Computed values

When blue gold (AuIn2) (under uniaxial strain of +1.6% in the [111] direction) is calculated with MS1 (remark: doubtful), the strain energy per atom is -0.376 meV atom⁻¹.

We ran r2SCAN meta-GGA on monoclinic MoAsP in C2/m, #12 and found that its density ρ is 7.007 g/cc, its mean nearest-neighbor separation is 2.486 Å, its lattice constant a is 8.777 Å, its b-axis length is 3.252 Å, its c is 7.597 Å and its lattice angle β of the conventional cell is 118.1 deg.

When Ni2AgZn in P4/mmm (at 6 GPa) is calculated with r2SCAN meta-GGA (remark: without LO-TO splitting), the highest phonon wavenumber at q = 0 (without LO–TO splitting) is 266 cm⁻¹.

When AlInSe2 in Cm is calculated with RPA@r²SCAN, the E_f is -0.8 eV/atom.

We ran r2SCAN meta-GGA on ScCo3C in Pm-3m (remark: without LO-TO splitting) and found that its highest phonon wavenumber at q = 0 (without LO–TO splitting) is 587 cm⁻¹.

We ran rSCAN on tetragonal Zr-V-Rh compound Zr2VRh in P4/mmm, #123 and found that its mean density of states in a window of roughly ±0.2 eV centred on EF is 1.099 states/eV per atom and its mean Fermi speed is 3.162 10⁵ m/s.

When tetragonal Y-Sc-Mg compound Y2ScMg in P4mm, #99 is calculated with r²SCAN+SOC, the computed VBM–CBM gap is 0.0 eV.

When hexagonal Hf4ZnAlC2 (hafnium zinc aluminum carbide) in P-6m2, #187 is calculated with SevenNet-0 (machine-learned potential), the lowest q = 0 optical phonon frequency ν_opt (minus sign if imaginary) is 36.07 cm⁻¹.

When tetragonal Ti-Hf-Ga compound Ti2HfGa5 in I4mm, #107 (keeping the Sc2HfGa5 lattice) is calculated with DFT-LDA, the computed VBM–CBM gap is 0.0 eV.

We ran SCAN on tetragonal Mg4Zn3O7 (magnesium zinc oxide) in I4/mmm, #139 (remark: doubtful: it includes the strain energy of another functional's geometry) and found that its E_f is -2.4 eV/atom.

We ran HISS on cubic Cr7Ge (chromium germanide) in Pm-3, #200 (biaxially strained by +0.5% in the (001) plane) and found that its computed VBM–CBM gap is 0.0 eV.

When Cs2K2H3Br in Pmmm is calculated with r2SCAN meta-GGA, the mean atomic volume is 34 Å³/atom.